Computed values

* Na$_3$Bi$_2$CrSe$_6$ (C2/m): r2SCAN+rVV10 modulus of the Cr atomic spin moment with SO coupling 2.97 μB, net spin magnetic moment including spin–orbit interaction 2.99 μB per formula unit
* RbMnThSe3 (Cmcm): r2SCAN+rVV10 modulus of the Mn atomic spin moment with SO coupling 3.85 μB, net spin magnetic moment including spin–orbit interaction 4.00 μB per formula unit